{"formula": "Sr2Pb2Mg2P2BiSb", "sg": "Cm, monoclinic", "xc": "PET-MAD-S 1.6 (machine-learned potential)", "shear modulus (Hill average) [GPa]": 19.55, "Young's modulus (Hill average) [GPa]": 48.89, "Poisson's ratio (Hill average)": 0.250, "longitudinal speed of sound in a polycrystal [km/s]": 3.162, "transverse speed of sound in a polycrystal [km/s]": 1.825, "elastic Debye temperature [K]": 196.0}
{"formula": "TeAsCl", "sg": "P3m1, trigonal", "xc": "PBEsol+D3", "shear modulus (Hill average) [GPa]": 25.22, "Young's modulus (Hill average) [GPa]": 63.60, "elastic constant C11 [GPa]": 95.87, "elastic constant C12 [GPa]": 25.60, "elastic constant C13 [GPa]": 29.21}
{"formula": "BeSiSb2", "sg": "Aem2", "xc": "SevenNet-l3i5 (machine-learned potential)", "shear modulus (Hill average) [GPa]": 26.62, "Young's modulus (Hill average) [GPa]": 70.93, "highest zone-centre vibration of the computed cell [cm⁻¹]": 507.5, "energy relative to the I-42d order [meV/atom]": 17.85, "Poisson's ratio (Hill average)": 0.332, "longitudinal speed of sound in a polycrystal [km/s]": 4.737}
{"formula": "Ca2Sc3GaB4O14", "sg": "R3, rhombohedral", "xc": "SevenNet-0 (machine-learned potential)", "shear modulus (Hill average) [GPa]": 21.24, "Young's modulus (Hill average) [GPa]": 58.66, "elastic constant C11 [GPa]": 135.6, "elastic constant C12 [GPa]": 65.34, "elastic constant C13 [GPa]": 58.49, "elastic constant C33 [GPa]": 107.8}
{"formula": "Ir4Rh4Zn4Al3Ga", "sg": "P-42m, tetragonal", "xc": "PET-OMAD-S (machine-learned potential)", "shear modulus (Hill average) [GPa]": 97.91, "Young's modulus (Hill average) [GPa]": 253.8, "elastic constant C11 [GPa]": 308.6, "elastic constant C12 [GPa]": 157.0, "elastic constant C13 [GPa]": 157.7, "elastic constant C33 [GPa]": 307.0}
{"formula": "Sc4FeZn", "sg": "P4/mmm, tetragonal", "xc": "MACE-MPA-0 (machine-learned potential)", "shear modulus (Hill average) [GPa]": 29.59, "Young's modulus (Hill average) [GPa]": 75.48, "elastic constant C11 [GPa]": 107.6, "elastic constant C12 [GPa]": 21.71, "elastic constant C13 [GPa]": 43.52, "elastic constant C33 [GPa]": 72.85}
{"formula": "CuZn5", "sg": "Cmmm, orthorhombic", "xc": "MACE-MPA-0 (machine-learned potential)", "shear modulus (Hill average) [GPa]": 23.40, "Young's modulus (Hill average) [GPa]": 63.59, "Poisson's ratio (Hill average)": 0.359, "longitudinal speed of sound in a polycrystal [km/s]": 3.720, "transverse speed of sound in a polycrystal [km/s]": 1.745, "elastic Debye temperature [K]": 242.3}
{"formula": "Sc2PdSb3", "sg": "P-4m2, tetragonal", "xc": "PET-OMat-S (machine-learned potential)", "shear modulus (Hill average) [GPa]": 16.45, "Young's modulus (Hill average) [GPa]": 45.44, "elastic constant C11 [GPa]": 87.93, "elastic constant C12 [GPa]": 82.39, "elastic constant C13 [GPa]": 41.53, "elastic constant C33 [GPa]": 80.79}
{"formula": "CoCuAl5", "sg": "R3m, rhombohedral", "xc": "EAM (force field)", "remark": "doubtful: it relaxed to a cell whose proportions differ from the given one's by over 8%", "shear modulus (Hill average) [GPa]": 37.27, "Young's modulus (Hill average) [GPa]": 98.45, "elastic constant C11 [GPa]": 153.2, "elastic constant C12 [GPa]": 71.17, "elastic constant C13 [GPa]": 60.03, "elastic constant C33 [GPa]": 137.9}
{"formula": "ZrTi5AlAs2", "sg": "Amm2, orthorhombic", "xc": "PET-MAD-S 1.6 (machine-learned potential)", "shear modulus (Hill average) [GPa]": 65.54, "Young's modulus (Hill average) [GPa]": 168.2, "Poisson's ratio (Hill average)": 0.283, "longitudinal speed of sound in a polycrystal [km/s]": 6.301, "transverse speed of sound in a polycrystal [km/s]": 3.464, "elastic Debye temperature [K]": 445.9}
{"formula": "Ta7Ge", "sg": "Pm-3, cubic", "case": "at the lattice parameters of V7Ge", "xc": "PET-OMat-S (machine-learned potential)", "shear modulus (Hill average) [GPa]": 171.1, "Young's modulus (Hill average) [GPa]": 465.8, "elastic constant C11 [GPa]": 861.1, "elastic constant C12 [GPa]": 410.1, "elastic constant C44 [GPa]": 142.0, "Poisson's ratio (Hill average)": 0.361}
{"formula": "Ga7As6Sb", "sg": "R3m, rhombohedral", "xc": "SevenNet-0 (machine-learned potential)", "shear modulus (Hill average) [GPa]": 22.94, "Young's modulus (Hill average) [GPa]": 60.26, "elastic constant C11 [GPa]": 88.02, "elastic constant C12 [GPa]": 38.09, "elastic constant C13 [GPa]": 34.70, "elastic constant C33 [GPa]": 92.77}
{"formula": "LaNbO4", "sg": "I41/amd, tetragonal", "xc": "PBEsol", "shear modulus (Hill average) [GPa]": 35.02, "Young's modulus (Hill average) [GPa]": 95.51, "elastic constant C11 [GPa]": 200.5, "elastic constant C12 [GPa]": 50.87, "elastic constant C13 [GPa]": 76.50}
{"formula": "NiAg4Cu3", "sg": "C2/m, monoclinic", "xc": "SevenNet-0 (machine-learned potential)", "shear modulus (Hill average) [GPa]": 25.66, "Young's modulus (Hill average) [GPa]": 71.21, "Poisson's ratio (Hill average)": 0.388, "longitudinal speed of sound in a polycrystal [km/s]": 3.854, "transverse speed of sound in a polycrystal [km/s]": 1.651, "elastic Debye temperature [K]": 225.2}
{"formula": "Mg4SSe2Te", "sg": "I-42m, tetragonal", "xc": "PBEsol", "shear modulus (Hill average) [GPa]": 14.63, "Young's modulus (Hill average) [GPa]": 39.76, "elastic constant C11 [GPa]": 58.35, "elastic constant C12 [GPa]": 41.63, "elastic constant C13 [GPa]": 41.69}
{"formula": "Ni3Au3Sn2", "sg": "Pm, monoclinic", "xc": "PET-OMat-S (machine-learned potential)", "shear modulus (Hill average) [GPa]": 23.16, "Young's modulus (Hill average) [GPa]": 65.39, "Poisson's ratio (Hill average)": 0.411, "longitudinal speed of sound in a polycrystal [km/s]": 3.455, "transverse speed of sound in a polycrystal [km/s]": 1.341, "elastic Debye temperature [K]": 178.9}